Simulation summary

ordered Sr0.5Ca0.5CdO2 (R-3m) by r²SCAN with independent particles and HSE06's gap, at long wavelengths => long-wave birefringence by independent particles 0.033, long-wave refractive index by independent particles 2.01
Sr8K (I4/mmm) by DFT-r2SCAN => volume 58.3 Å³ per atom
rock-salt SrTe by r²SCAN+rVV10 => formation energy -2.04 eV per atom
IrTiGe (Pnma), (100) facet by DFT-r2SCAN => surface energy 1.77 J/m²
Rh2Sr5 (C2/c) by DFT-r2SCAN => formation energy -0.20 eV per atom
In2AlAs3 (I-4m2), (001) surface by DFT-r2SCAN => surface energy 0.82 J/m²
C14 Fe2Mo, (10-10) facet by DFT-r2SCAN => work function 4.30 eV
HfBa2O4 (I4/mmm), gap: HSE06, wavelength: 589, thickness: 500 by r²SCAN with independent particles and HSE06's gap, at long wavelengths => long-wave refractive index by independent particles 1.966, long-wave birefringence by independent particles 0.038